Q: What does HSE06 hybrid DFT give for a (100) slab of tetragonal ScGe2TaO8 [I-4m2, #119] (terminated by O over O and ScGe2TaO4, from the bulk band edges)?
A: The electron affinity is 3.33 eV.

Task: estimate the r2SCAN meta-GGA result for the (001) surface of GdCoSi2 [Cmcm] (ending in GdCoSi2 over GdCoSi2).
Answer: tensile surface stress averaged over directions 1.7 N/m

Task: estimate the r²SCAN with HSE06 band edges result for a native Se interstitial (Se_i) in monoclinic Cu3POSe3 [Cm, #8] (remark: further charges may be stable).
Answer: unpaired electrons (charge 0) 0.00, unpaired electrons (charge -1) 1 and unpaired electrons (charge -2) 0.00

Q: What does r2SCAN meta-GGA give for the (211) surface of Ba [Im-3m] (ending in Ba over Ba)?
A: The tensile surface stress averaged over directions is 0.0 N/m.